Computed values

r2SCAN gives a regular Si-Si bond with added H and OH near the interface of SiO2 on Si(001) (model 2) (1.9 Å into the Si from interface 1) (remark: one site in one model; a lower structure may be missing; not checked against measurements) a binding energy (positive if bound) relative to a free H atom and a free OH radical (charge 0 before and after) of 6.16 eV, a binding energy (positive if bound) relative to a free H atom and a free OH radical (Fermi level at the VBM of Si) of 6.16 eV, a binding energy (positive if bound) relative to a free H atom and a free OH radical (Fermi level at mid-gap of Si) of 6.16 eV and a binding energy (positive if bound) relative to a free H atom and a free OH radical (Fermi level at the CBM of Si) of 6.16 eV.